Calculated properties

| Compound | Method | Result |
|---|---|---|
| Sb-doped a-Ti$_{0.62}$Si$_{0.38}$/Si contact (sample 2, dopant on Si site 2 in plane 3, with 4 Si neighbors) | a tunnelling model on r2SCAN (VASP, relaxed, force limit: 0.01) | log₁₀(ρ$_{c}$ in Ω·cm²) -9.39 |
| a Σ17(334) grain boundary in Mo with C in hole 1 | PET-MAD (a learned potential) | GB segregation energy E$_{seg}$ per defect -1.53 eV; GB energy 0.953 J/m^2; excess free volume 0.277 Å |
| oxygen on W(110), after 50 L of O2 at 350 K | kinetic Monte Carlo on the mean of r2SCAN and BEEF-vdW | O* coverage 0.89 ML |
| Al-doped a-Ti$_{0.50}$(Si,Ge)0.50/Si$_{0.5}$Ge$_{0.5}$ contact sample 2 (dopant on Si site 1, plane 5, coordination: 2 Ge + 2 Si) | a tunnelling model on r2SCAN (VASP, relaxed) | log₁₀(ρ$_{c}$ in Ω·cm²) -9.40 |
| a (31-40) grain boundary in Ru | LDA (SIESTA, on a learned potential's structure, single-ζ) | specific resistance 0.6703 fΩ m² |
| Σ5(210) rhodium grain boundary with phosphorus segregated to interstitial position 1 and the host atom at the spacious site removed | PET-MAD (a learned potential) | GB segregation energy E$_{seg}$ per defect -1.53 eV; excess free volume 1.62 Å |
| C migration along the O–Si⁴⁺–O path in a-SiO$_{2}$ containing an oxygen vacancy (around site 13, Si–O–Si angles 120° and 151°) | r2SCAN (VASP, on a learned potential's structure) | total-energy change for the migration step -0.361 eV; diffusion barrier 1.31 eV |
| Σ5(310) grain boundary in W with Cl at interstitial site 1 and substitutional S at the loose site (2-fold supercell) | LDA (SIESTA, unrelaxed, minimal basis) | specific resistance 0.6186 fΩ m² |
| Sn-doped a-Hf$_{0.50}$Si$_{0.50}$/Si contact (sample 4, dopant on Si site 1 in plane 4, with 4 Si neighbors) | DFT (r2SCAN) | V$_{doped}$ − V$_{undoped}$ 7.59 Å^3; post-dopant-removal residual energy 0.00088 eV; abs(ΔV) remaining after removal of the dopant 0.025 Å^3 |
| oxygen on a monolayer of Ru on Pt(111), after 1.5 L of O2 at 400 K | the mean of r2SCAN and BEEF-vdW | differential E$_{ads}$(O) at final coverage -3.05 eV; mean adsorption energy of oxygen -3.08 eV |
| O adsorbed on monolayer Pt on Ir(111) after exposure to 3 L of O$_{2}$ at 400 K | r2SCAN (VASP) | differential E$_{ads}$(O) at final coverage -0.727 eV; mean adsorption energy of oxygen -0.66 eV |
| B_Ge at the a-Ti$_{0.62}$(Si,Ge)0.38/Si$_{0.5}$Ge$_{0.5}$ contact (plane 2, site 3, 2 Ge + 2 Si neighbours, sample 1) | PET-MAD (a learned potential, unrelaxed) | segregation energy with respect to a bulk site 0.38 eV |